First-principles data

Crystal & Case & Functional & Remark & Result \\
\hline
dissociation of adsorbed CH$_{3}$CHC(O)CHCCHC into adsorbed CH$_{2}$CHC(O)CHCCHC and H on Ru(0001) & - & r²SCAN+rVV10//rev-vdW-DF2 & not checked against measurements & ΔE$_{r}$ (each adsorbed species calculated separately) -0.64 eV \\
dissociation of adsorbed MoF$_{2}$ into adsorbed MoF and F on Mo(111) & - & rev-vdW-DF2 & this method puts whole depositions too far uphill & ΔE$_{r}$ (each adsorbed species calculated separately) 0.12 eV \\
a-SiO$_{2}$ (4.1 OH/nm²) & reaction [C3H8Si]H* + RuO4 → [C3H8Si]ORuO2(OH)* at a full inhibitor layer of (dimethylamino)trimethylsilane (bound by SiMe3(NMe2) + H* → SiC3H9* + C2H7N; 2.8 per nm²), A = 1.45 nm² per cell & optB88-vdW//r²SCAN+rVV10 & not checked against measurements; one patch of a glass that a learned potential made; the slab has a lower form & reaction energy from the separated reactants to the adsorbed products -0.60 eV \\
the reaction CHCO* → CH* + CO* on Ir(211) & - & optB88-vdW//rev-vdW-DF2 & not checked against measurements & ΔE$_{r}$ (each adsorbed species calculated separately) -1.21 eV \\
bare Cu(111) slab & reaction HfCp(NMe2)3 → C11H22HfN3* + H* (by C-H scission; HfCp(NMe2)3 = (cyclopentadienyl)tris(dimethylamido)hafnium) at a full inhibitor layer of methanethiol (bound by MeSH → CH3S* + ½ H2; 6.1 per nm²), less one molecule per cell,, A = 1.48 nm² per cell & r²SCAN+rVV10 & not checked against measurements; a product has no bond to the surface, and might desorb; the inhibitors move aside, over an unknown barrier & reaction energy from the separated reactants to the adsorbed products -0.05 eV \\
reaction cyclo[C(CHCH$_{3}$)CCHCHCH]* → cyclo[C(CCH$_{3}$)CCHCHCH]* + H* on Si-terminated NiSi$_{2}$(111) & - & r²SCAN+rVV10//rev-vdW-DF2 & not checked against measurements & ΔE$_{r}$ (each adsorbed species calculated separately) 0.43 eV \\
the reaction SiH2Cl2* → SiHCl2* + H* on Si-terminated CoSi2(111) & - & optB88-vdW//rev-vdW-DF2 & not checked against measurements & ΔE$_{r}$ (each adsorbed species calculated separately) -0.88 eV \\
reaction SiH2* → SiH* + H* on Si-terminated ZrSi2(021) (axes c < a < b) & - & optB88-vdW//rev-vdW-DF2 & not checked against measurements & ΔE$_{r}$ (each adsorbed species calculated separately) -0.46 eV \\
the reaction C2H2* → 2 CH* on Rh(111) precovered with 4.0 C per nm² & 1.01 nm² cell & optB88-vdW//rev-vdW-DF2 & not checked against measurements & ΔE$_{r}$ (each adsorbed species calculated separately) -0.16 eV \\
fluorinated monoclinic HfO2(-111), with 18.3 F per nm² & ligand transfer F* + BCl3 → Cl* + BFCl2, which hands Cl to a top Hf atom (originally bonded to 5 F and 3 O; already with 2 Cl in place of as many F; already 2.8 Å from its original site), 1.31 nm² cell & HSE06-D3(BJ)//r²SCAN+rVV10 & not checked against measurements; other bonds change too; the starting surface has a lower form; the surface is metastable, as it has a lower form & net reaction energy including product desorption, relative to the separated reactants -0.24 eV; ΔE$_{rxn}$ (separated reactants → adsorbed products, before desorption) -1.27 eV; E$_{des}$ of the gaseous product 1.03 eV \\
bond-breaking step that turns adsorbed NiF$_{2}$ into adsorbed NiF plus fluorine adatom on Ni/Si-terminated NiSi(111) & - & optB88-vdW//rev-vdW-DF2 & this method puts whole depositions too far uphill; a bond is so stretched that an adsorbate may be little more than its pieces & ΔE$_{r}$ (each adsorbed species calculated separately) -1.19 eV \\
bare W(110) slab & reaction SiH2I2 → SiH2I* + I* at a full inhibitor layer of butanethiol (bound by BuSH → C4H9* + S* + ½ H2; 2.7 per nm²), less one molecule per cell,, A = 1.48 nm² per cell & r²SCAN+rVV10 & not checked against measurements & reaction energy from the separated reactants to the adsorbed products -3.19 eV \\
reaction Mo(N(CH3)2)(NH2)* → Mo(N(CH3)2)* + NH2* on Mo/N-terminated β-Mo2N(001) & - & r²SCAN+rVV10//rev-vdW-DF2 & this method puts whole depositions too far uphill & ΔE$_{r}$ (each adsorbed species calculated separately) 0.96 eV \\
Al(CH$_{3}$)ClI(ads) → Al(CH$_{3}$)Cl(ads) + I(ads) on Al-terminated θ-phase CuAl$_{2}$(001) & - & rev-vdW-DF2 & this method puts whole depositions too far uphill & ΔE$_{r}$ (each adsorbed species calculated separately) 0.06 eV \\
a-Al$_{2}$O$_{3}$ (7.2 OH/nm²) & reaction O-[C4H12NSi]* + Hf(NMe2)4 → O-Hf(NMe2)3* + [C4H12NSi]NMe2 (Hf(NMe2)4 = tetrakis(dimethylamido)hafnium) at a full inhibitor layer of bis(dimethylamino)dimethylsilane (bound by SiMe2(NMe2)2 + H* → SiC4H12N* + C2H7N; 1.8 per nm²), A = 1.11 nm² per cell & optB88-vdW//r²SCAN+rVV10 & not checked against measurements; one patch of a glass that a learned potential made; the slab has a lower form & reaction energy from the separated reactants to the adsorbed products 0.58 eV; energy of the separated products relative to the separated reactants -0.32 eV \\